DFT results

| compound | symmetry | functional | result |
|---|---|---|---|
| InAgHf | Cmcm | r²SCAN | ε2 at 3 eV excluding the intraband (Drude) term 18; ε2 at 5 eV excluding the intraband (Drude) term 10 |
| BiInBa₃ | C2/m | r2SCAN+rVV10 | ε2 at 3 eV excluding the intraband (Drude) term 11; ε2 at 5 eV excluding the intraband (Drude) term 5.2 |
| InCuPdZr | F4̄3m | r²SCAN | ε2 at 3 eV excluding the intraband (Drude) term 11; ε2 at 5 eV excluding the intraband (Drude) term 14 |
| ZnPd₃Sr₂As₄ | P4̄m2 | r²SCAN | ε2 at 0.5 eV excluding the intraband (Drude) term 69; ε2 at 0.75 eV excluding the intraband (Drude) term 42; ε2 at 1 eV excluding the intraband (Drude) term 26; ε2 at 1.25 eV excluding the intraband (Drude) term 23; ε2 at 1.5 eV excluding the intraband (Drude) term 14; ε2 at 2 eV excluding the intraband (Drude) term 7.1 |
| Rb2Au2Pb | C2/c | r²SCAN | ε2 at 3 eV excluding the intraband (Drude) term 5.9; ε2 at 5 eV excluding the intraband (Drude) term 3.9 |
| Ta₂S | Pbcm | r²SCAN | ε2 at 3 eV excluding the intraband (Drude) term 15; ε2 at 5 eV excluding the intraband (Drude) term 10 |
| AsP₂ | C2/m | r2SCAN+rVV10 | ε2 at 3 eV excluding the intraband (Drude) term 11; ε2 at 5 eV excluding the intraband (Drude) term 13 |
| Pd₅Sb₂Te₂ | C2/m | r²SCAN | ε2 at 3 eV excluding the intraband (Drude) term 7.8; ε2 at 5 eV excluding the intraband (Drude) term 5.4 |